## interstitial H near the interface of amorphous HfO2 on amorphous InGaZn4O7, 0.7 Å into the amorphous HfO2 from interface 2, bonded to 1 O at charge +1, bonded to 1 In + 1 Zn at charge -1
TASK results
remark: one site in one model; shallow levels aren't counted
thermodynamically stable charge state for all Fermi levels in the gap of amorphous InGaZn4O7: 1 e

## defect complex of an oxygen vacancy and an added fluorine atom near the a-Al2O3/a-InGaZn4O7 heterointerface, 0.2 Å into the amorphous InGaZn4O7 from interface 2
HSE06 results
remark: one site in one model; shallow levels aren't counted; includes a wider rearrangement of the stack
thermodynamically stable charge state for all Fermi levels in the gap of amorphous InGaZn4O7: 1 e